compound & system & theory & remark & result \\
\hline
an O vacancy near the interface of amorphous La2O3 on amorphous SiO2 & 0.1 Å into the amorphous SiO2 from interface 2, at a site bonded to 2 La + 1 Si & r2SCAN meta-GGA & one site in one model; a nearby site is lower; a lower state of another sort isn't counted; includes a wider rearrangement of the stack; not converged with the cell's size; the same calculation in HSE06 missed its lab check & Fermi level above the amorphous La2O3 VBM at which charge states +2 and 0 have equal formation energy 2.42 eV \\
oxygen vacancy (V_O) close to the interface between amorphous La2O3 and amorphous HfO2 & 3.5 Å into the amorphous La2O3 from interface 1, at a site bonded to 4 La & HSE06 hybrid DFT & one site in one model; a metastable level; the glass itself may hold the carrier; the defect moves or rebonds away from this site; includes a wider rearrangement of the stack; not converged with the cell's size; a lower structure may be missing; this method missed its lab check & Fermi level above the amorphous La2O3 VBM at which charge states +2 and +1 have equal formation energy 4.31 eV; trap level (+2/+1) below E_C of a-La2O3 0.41 eV; Fermi level above the amorphous HfO2 VBM at which charge states +2 and +1 have equal formation energy 5.01 eV; trap level (+2/+1) below E_C of a-HfO2 0.54 eV \\